First-principles data

Q: What does PBEsol give for ordered InGa0.5Al0.5O3 (R3) (-1.5% uniaxial strain along [1-100])?
A: The computed direct band gap is 2.166 eV.

Task: estimate the PBEsol result for ordered Si0.5Ge0.5 (R3m) (+0.5% biaxial strain in the (0001) plane).
Answer: computed direct band gap 0.402 eV